According to PBEsol, TiTaRu2 (110) [Fm-3m, #225] (6.6 Å slab) (remark: doubtful) has a density of states within about 0.2 eV of the Fermi level of 0.769 states/eV per atom.